Computed values

## gallium nitride GaN, Ga(N) center, charge +3, spin 1/2, about Cs symmetry, nucleus: Ga with 2 N at 2.13 Å and 3 Ga at 2.38 to 2.39 Å, part of the defect and with the most spin
r2SCAN on HSE06 geometries results
remark: this charge is never the stable one; the isotropic part lacks core polarization; in a test radical the isotropic part was over 25% off the all-electron value
isotropic ⁶⁹Ga hyperfine coupling a: 469 MHz
axial ⁶⁹Ga hyperfine coupling b (A∥ = a + 2b): 125 MHz